Simulation summary

When Al2O3-HfO2-Ta2O5 glass (27.6 mol% HfO2 and 5.2 mol% Ta2O5, balance Al2O3) is calculated with r²SCAN+rVV10 (remark: a learned potential made the glass), the constant-volume specific heat (harmonic approximation, 500 K) is 0.644 J g⁻¹ K⁻¹ and the constant-volume specific heat (harmonic approximation, 600 K) is 0.676 J g⁻¹ K⁻¹.
When Se49In19Sb19Ge13 glass is calculated with r²SCAN+rVV10 (remark: a learned potential made the glass), the constant-volume specific heat (harmonic approximation, 100 K) is 0.202 J g⁻¹ K⁻¹, the constant-volume specific heat (harmonic approximation, 150 K) is 0.233 J g⁻¹ K⁻¹, the constant-volume specific heat (harmonic approximation, 200 K) is 0.247 J g⁻¹ K⁻¹, the constant-volume specific heat (harmonic approximation, 250 K) is 0.254 J g⁻¹ K⁻¹, the constant-volume specific heat (harmonic approximation, 300 K) is 0.258 J g⁻¹ K⁻¹ and the constant-volume specific heat (harmonic approximation, 400 K) is 0.262 J g⁻¹ K⁻¹.
When non-crystalline Fe57B25Hf18 is calculated with r2SCAN (remark: a learned potential made the glass), the constant-volume specific heat (harmonic approximation, 500 K) is 0.348 J g⁻¹ K⁻¹ and the constant-volume specific heat (harmonic approximation, 600 K) is 0.354 J g⁻¹ K⁻¹.
When amorphous Hf50Si29La21 oxide is calculated with r²SCAN+rVV10 (remark: a learned potential made the glass), the constant-volume specific heat (harmonic approximation, 500 K) is 0.400 J g⁻¹ K⁻¹ and the constant-volume specific heat (harmonic approximation, 600 K) is 0.416 J g⁻¹ K⁻¹.
When Te80Si12Se8 glass is calculated with r²SCAN+rVV10 (remark: a learned potential made the glass), the constant-volume specific heat (harmonic approximation, 500 K) is 0.219 J g⁻¹ K⁻¹ and the constant-volume specific heat (harmonic approximation, 600 K) is 0.220 J g⁻¹ K⁻¹.
When amorphous Ge25S75 is calculated with r²SCAN+rVV10 (remark: a learned potential made the glass), the constant-volume specific heat (harmonic approximation, 500 K) is 0.562 J g⁻¹ K⁻¹ and the constant-volume specific heat (harmonic approximation, 600 K) is 0.570 J g⁻¹ K⁻¹.
When amorphous Fe69Ni16B15 is calculated with r2SCAN (remark: a learned potential made the glass), the constant-volume specific heat (harmonic approximation, 100 K) is 0.237 J g⁻¹ K⁻¹, the constant-volume specific heat (harmonic approximation, 150 K) is 0.332 J g⁻¹ K⁻¹, the constant-volume specific heat (harmonic approximation, 200 K) is 0.387 J g⁻¹ K⁻¹, the constant-volume specific heat (harmonic approximation, 250 K) is 0.420 J g⁻¹ K⁻¹, the constant-volume specific heat (harmonic approximation, 300 K) is 0.441 J g⁻¹ K⁻¹ and the constant-volume specific heat (harmonic approximation, 400 K) is 0.465 J g⁻¹ K⁻¹.
We ran r²SCAN+rVV10 on In2O3-ZnO-Al2O3 glass (19.8 mol% ZnO and 9 mol% Al2O3, balance In2O3) (remark: a learned potential made the glass) and found that its constant-volume specific heat (harmonic approximation, 500 K) is 0.447 J g⁻¹ K⁻¹ and its constant-volume specific heat (harmonic approximation, 600 K) is 0.460 J g⁻¹ K⁻¹.
When amorphous Si45H40N15 at 2.065 g/cm³ is calculated with r²SCAN+rVV10 (remark: a learned potential made the glass), the constant-volume specific heat (harmonic approximation, 100 K) is 0.291 J g⁻¹ K⁻¹, the constant-volume specific heat (harmonic approximation, 150 K) is 0.468 J g⁻¹ K⁻¹, the constant-volume specific heat (harmonic approximation, 200 K) is 0.629 J g⁻¹ K⁻¹, the constant-volume specific heat (harmonic approximation, 250 K) is 0.768 J g⁻¹ K⁻¹, the constant-volume specific heat (harmonic approximation, 300 K) is 0.884 J g⁻¹ K⁻¹ and the constant-volume specific heat (harmonic approximation, 400 K) is 1.06 J g⁻¹ K⁻¹.
We ran r²SCAN+rVV10 on Se66Sb34 glass (remark: a learned potential made the glass) and found that its constant-volume specific heat (harmonic approximation, 100 K) is 0.205 J g⁻¹ K⁻¹, its constant-volume specific heat (harmonic approximation, 150 K) is 0.234 J g⁻¹ K⁻¹, its constant-volume specific heat (harmonic approximation, 200 K) is 0.247 J g⁻¹ K⁻¹, its constant-volume specific heat (harmonic approximation, 250 K) is 0.254 J g⁻¹ K⁻¹, its constant-volume specific heat (harmonic approximation, 300 K) is 0.257 J g⁻¹ K⁻¹ and its constant-volume specific heat (harmonic approximation, 400 K) is 0.261 J g⁻¹ K⁻¹.
When non-crystalline Co46Fe29B20Ta5 is calculated with r2SCAN (remark: a learned potential made the glass), the constant-volume specific heat (harmonic approximation, 100 K) is 0.207 J g⁻¹ K⁻¹, the constant-volume specific heat (harmonic approximation, 150 K) is 0.293 J g⁻¹ K⁻¹, the constant-volume specific heat (harmonic approximation, 200 K) is 0.344 J g⁻¹ K⁻¹, the constant-volume specific heat (harmonic approximation, 250 K) is 0.376 J g⁻¹ K⁻¹, the constant-volume specific heat (harmonic approximation, 300 K) is 0.396 J g⁻¹ K⁻¹ and the constant-volume specific heat (harmonic approximation, 400 K) is 0.420 J g⁻¹ K⁻¹.
When amorphous As45In15Se40 is calculated with r²SCAN+rVV10 (remark: a learned potential made the glass), the constant-volume specific heat (harmonic approximation, 500 K) is 0.297 J g⁻¹ K⁻¹ and the constant-volume specific heat (harmonic approximation, 600 K) is 0.299 J g⁻¹ K⁻¹.
We ran r²SCAN+rVV10 on amorphous Hf49Ti29Al22 oxide (remark: a learned potential made the glass) and found that its constant-volume specific heat (harmonic approximation, 500 K) is 0.459 J g⁻¹ K⁻¹ and its constant-volume specific heat (harmonic approximation, 600 K) is 0.477 J g⁻¹ K⁻¹.
When Al2O3-HfO2-SiO2 glass (31.4 mol% SiO2 and 25.8 mol% Al2O3, balance HfO2) is calculated with r²SCAN+rVV10 (remark: a learned potential made the glass), the constant-volume specific heat (harmonic approximation, 100 K) is 0.158 J g⁻¹ K⁻¹, the constant-volume specific heat (harmonic approximation, 150 K) is 0.249 J g⁻¹ K⁻¹, the constant-volume specific heat (harmonic approximation, 200 K) is 0.326 J g⁻¹ K⁻¹, the constant-volume specific heat (harmonic approximation, 250 K) is 0.388 J g⁻¹ K⁻¹, the constant-volume specific heat (harmonic approximation, 300 K) is 0.437 J g⁻¹ K⁻¹ and the constant-volume specific heat (harmonic approximation, 400 K) is 0.505 J g⁻¹ K⁻¹.
When amorphous Si57K30P13 oxide is calculated with r²SCAN+rVV10 (remark: a learned potential made the glass), the constant-volume specific heat (harmonic approximation, 500 K) is 0.918 J g⁻¹ K⁻¹ and the constant-volume specific heat (harmonic approximation, 600 K) is 0.970 J g⁻¹ K⁻¹.
When amorphous Si43H36N21 at 2.066 g/cm³ is calculated with r²SCAN+rVV10 (remark: a learned potential made the glass), the constant-volume specific heat (harmonic approximation, 100 K) is 0.277 J g⁻¹ K⁻¹, the constant-volume specific heat (harmonic approximation, 150 K) is 0.452 J g⁻¹ K⁻¹, the constant-volume specific heat (harmonic approximation, 200 K) is 0.611 J g⁻¹ K⁻¹, the constant-volume specific heat (harmonic approximation, 250 K) is 0.749 J g⁻¹ K⁻¹, the constant-volume specific heat (harmonic approximation, 300 K) is 0.865 J g⁻¹ K⁻¹ and the constant-volume specific heat (harmonic approximation, 400 K) is 1.04 J g⁻¹ K⁻¹.